First-principles data

AgF$_4$K$_3$ in I4/mmm was studied in r2SCAN, where its 3p orbital population per K atom (occupied states) equals 6.0, its occupied K 3p band centre relative to the VBM equals -11.73 eV, its 4d orbital population per Ag atom (occupied states) equals 10, its occupied Ag 4d band centre relative to the VBM equals -1.20 eV, its 2p orbital population per F atom (occupied states) equals 5.8 and its occupied F 2p band centre relative to the VBM equals -2.80 eV.
BaPdSn$_3$ in I4mm was studied in r2SCAN, where its free-carrier plasma energy without interband screening equals 4.62 eV, its minimum unscreened plasma energy over polarizations equals 3.81 eV, its lowest-energy plasmon equals 11.69 eV, its opaque-surface solar absorptance α$_{sol}$ equals 41 %, its luminous transmittance T$_{lum}$ for a 10 nm thin film equals 22 % and its width of the hyperbolic region equals 0.00 eV.
Within r2SCAN, Y6Cu5Zn in Cmmm is found to have a λ at the reflectance dip of 400 nm and a minimum reflectance of the dip of 31 %.
Tutton salt Rb$_2$Cu(SO$_4$)$_2$·6H$_2$O was studied in r2SCAN+U, where its principal component of the electric field gradient at the rubidium site equals 1.11 ×10²¹ V/m², its EFG asymmetry (Rb) equals 0.63, its abs(C$_Q$) for Rb equals 3.57 MHz, its highest nuclear quadrupole resonance frequency of rubidium equals 1.90 MHz, its principal component of the electric field gradient at the copper site equals -21.9 ×10²¹ V/m² and its EFG asymmetry (Cu) equals 0.63.
Within r2SCAN, Mn3Ni in P4/mmm is found to have a 3d orbital population per Mn atom (occupied states) of 5.6, a normalized first moment of the occupied Mn 3d projected density of states about E$_F$ of -3.42 eV, a 3d orbital population per Ni atom (occupied states) of 8.8 and a normalized first moment of the occupied Ni 3d projected density of states about E$_F$ of -2.71 eV.
Within r2SCAN+rVV10, C$_{12}$H$_{14}$CuN$_4$O$_5$ in C2 is found to have a first-order pressure coefficient of the electronic gap of 19.9 meV/GPa, a calculated volumetric deformation potential of the energy gap of -0.55 eV and a K of 27.8 GPa.
Within r2SCAN, CLaPRu$_2$ in Cmcm is found to have an abs(C$_Q$) for Ru of 49.3 MHz, a highest nuclear quadrupole resonance frequency of ruthenium of 13.5 MHz, a principal component of the electric field gradient at the carbon site of -2.83 ×10²¹ V/m², an EFG asymmetry (C) of 0.34, a principal component of the electric field gradient at the phosphorus site of -0.83 ×10²¹ V/m² and an EFG asymmetry (P) of 0.35.
Within r2SCAN+U+rVV10, CdCl$_5$CsMn in C2/c is found to have a conduction-band effective mass of 0.61 m_0.
Within r2SCAN, CaTi2Al20 in Fd-3m is found to have a reflectivity (450 nm) of 70 %, a reflectivity (550 nm) of 71 %, a reflectivity (633 nm) of 73 % and a reflectivity (650 nm) of 73 %.
Within r2SCAN, Ti4Nb3Bi in P4/mmm is found to have a G of 41.4 GPa, a Young's modulus of 111 GPa, a Poisson's ratio of 0.35, a crystallographic density D$_x$ of 7.69 g/cm3, a K of 120 GPa and a universal anisotropy index (5G_V/G$_R$ + K$_V$/K$_R$ − 6) of 0.56.
AuSr$_2$ in Pnma was studied in r2SCAN, where its DOS at E$_F$ equals 0.80 per eV per atom.
Within r2SCAN, Eu$_2$IrLiO$_6$ in P2$_1$/c is found to have a free-carrier plasma energy without interband screening of 0.56 eV, a minimum unscreened plasma energy over polarizations of 0.39 eV, an opaque-surface solar absorptance α$_{sol}$ of 78 %, a luminous transmittance T$_{lum}$ for a 10 nm thin film of 65 % and an avg. Im ε$_{inter}$ for λ from 800 to 2500 nm of 6.6.